Calculated properties

crystal	system	method	remark	k<sub>B</sub> T² d ln k<sub>des</sub>/dT for molecular desorption at 250 °C [eV]	log10 of the molecular desorption rate constant in s⁻¹ at 150 °C	log10 of the molecular desorption rate constant in s⁻¹ at 250 °C
OH-terminated amorphous SiO<sub>2</sub> (4.1 OH nm⁻²)	tetrakis(ethylmethylamido)hafnium adsorbed on a full inhibitor layer of butylphosphonic acid (bound by BuPO3H2 + OH* → PC4H10O3* + H2O; 3.4 per nm²), surface cell area 1.45 nm²	transition-state theory on HSE06-D3(BJ)//r²SCAN+rVV10	not checked against measurements; one patch of a glass that a learned potential made; the slab has a lower form; with estimated vibrations	0.90	9.7	11.8